Q: What does ωB97M-V/SMD//B3LYP-D4 with 12 explicit outer waters plus a DLPNO-CCSD(T) correction found without them give for the aqueous equilibrium [Co(C5H7O2)(H2O)4]²⁺ ⇌ [Co(C5H7O2)(OH)(H2O)3]⁺ + H⁺ (ligand, in any protonation state: acetylacetonate) (remark: the same calculation in ωB97M-V/SMD missed its lab check; the method's mean absolute error on like measurements is 1.9 log units)?
A: The −log₁₀ K_a (T = 25 °C) is 5.4.

Task: estimate the ωB97M-V/C-PCM//B3LYP-D4 with no outer waters and a literature proton hydration energy result for the aqueous equilibrium [Ta(C4H3O6)(OH)3]⁻ + H2O ⇌ [Ta(C4H3O6)(OH)4]²⁻ + H⁺ (ligand, in any protonation state: L-tartrate) (remark: the same calculation in ωB97M-V/SMD missed its lab check).
Answer: −log₁₀ K_a (T = 25 °C) 9.7

Task: estimate the r²SCAN-D4/SMD//B3LYP-D4 with no outer waters and a literature proton hydration energy result for the dissociation of [Bi(HSO4)(H2O)7]²⁺ into [Bi(SO4)(H2O)6]⁺, H2O and H⁺ in water (ligand, in any protonation state: sulfate) (remark: the same calculation in ωB97M-V/SMD missed its lab check; the method's mean absolute error on like measurements is 4.0 log units).
Answer: −log₁₀ K_a (T = 25 °C) -5.2

Task: estimate the PBE0-D3(BJ)/SMD//B3LYP-D4 with no outer waters and a literature proton hydration energy result for the aqueous equilibrium [Ta(C6H5O7)(OH)3]⁻ ⇌ [TaO(C6H5O7)(OH)2]²⁻ + H⁺ (ligand, in any protonation state: citrate) (remark: the same calculation in ωB97M-V/SMD missed its lab check; the method's mean absolute error on like measurements is 4.1 log units).
Answer: −log₁₀ K_a (T = 25 °C) 8.4

Task: estimate the ωB97M-V/SMD//B3LYP-D4 with no outer waters and a literature proton hydration energy result for the dissociation of [Mg(C2H4NO2)(H2O)4]⁺ into [Mg(C2H4NO2)(OH)(H2O)3] and H⁺ in aqueous solution (ligand, in any protonation state: glycinate) (remark: this method missed its lab check; the method's mean absolute error on like measurements is 4.1 log units).
Answer: −log₁₀ K_a (T = 25 °C) 12.8 and standard-state reaction Gibbs free energy (25 °C) 73.0 kJ/mol

Q: What does ωB97M-V/SMD//B3LYP-D4 with no outer waters and a literature proton hydration energy give for the acid dissociation [Ni(C3H4N2)2(H2O)4]²⁺ ⇌ [Ni(C3H4N2)2(OH)(H2O)3]⁺ + H⁺ in water (ligand, in any protonation state: imidazole) (remark: this method missed its lab check; the method's mean absolute error on like measurements is 4.1 log units)?
A: The −log₁₀ K_a (T = 25 °C) is 11.6 and the standard-state reaction Gibbs free energy (25 °C) is 66.4 kJ/mol.

Q: What does ωB97M-V/C-PCM//B3LYP-D4 with no outer waters and a literature proton hydration energy give for [Ce(C6H5O7)(H2O)6] = [Ce(C6H5O7)(OH)(H2O)4]⁻ + H2O + H⁺ in water (ligand, in any protonation state: citrate) (remark: the same calculation in ωB97M-V/SMD missed its lab check)?
A: The −log₁₀ K_a (T = 25 °C) is 9.3.

Task: estimate the r²SCAN-D4/SMD//B3LYP-D4 with 12 explicit outer waters result for the aqueous acid–base equilibrium [Y(C6H5O7)(H2O)5] ⇌ H⁺ + [Y(C6H4O7)(H2O)5]⁻ (ligand, in any protonation state: citrate) (remark: the same calculation in ωB97M-V/SMD missed its lab check; the method's mean absolute error on like measurements is 2.6 log units).
Answer: −log₁₀ K_a (T = 25 °C) 7.2

Task: estimate the ωB97M-V/C-PCM//B3LYP-D4 with no outer waters and a literature proton hydration energy result for the aqueous acid–base equilibrium [Mn(C2H6O7P2)(H2O)4] ⇌ H⁺ + [Mn(C2H5O7P2)(H2O)4]⁻ (ligand, in any protonation state: 1-hydroxyethane-1,1-diphosphonate) (remark: the same calculation in ωB97M-V/SMD missed its lab check).
Answer: −log₁₀ K_a (T = 25 °C) 8.8

Task: estimate the r²SCAN-D4/SMD//B3LYP-D4 with 12 explicit outer waters result for the aqueous equilibrium [Ce(C4H5O6)(H2O)6]²⁺ ⇌ [Ce(C4H4O6)(H2O)6]⁺ + H⁺ (ligand, in any protonation state: L-tartrate) (remark: the same calculation in ωB97M-V/SMD missed its lab check; the method's mean absolute error on like measurements is 2.6 log units; Ce's f orbital was held fixed, which can move it by several kJ/mol).
Answer: −log₁₀ K_a (T = 25 °C) 2.9

Task: estimate the ωB97M-V/SMD//B3LYP-D4 with 12 explicit outer waters plus a DLPNO-CCSD(T) correction found without them result for the aqueous acid–base equilibrium [SnCl2(H2O)] ⇌ H⁺ + [SnCl2(OH)]⁻ (remark: the same calculation in ωB97M-V/SMD missed its lab check; the method's mean absolute error on like measurements is 1.9 log units).
Answer: −log₁₀ K_a (T = 25 °C) 4.0

Q: What does LC-ωPBE-D3(BJ)/SMD//B3LYP-D4 with no outer waters and a literature proton hydration energy give for the aqueous equilibrium [Pb(C2H5O7P2)(H2O)3]⁻ ⇌ [Pb(C2H4O7P2)(H2O)]²⁻ + 2 H2O + H⁺ (ligand, in any protonation state: 1-hydroxyethane-1,1-diphosphonate) (remark: the same calculation in ωB97M-V/SMD missed its lab check; the method's mean absolute error on like measurements is 4.1 log units)?
A: The −log₁₀ K_a (T = 25 °C) is 4.9.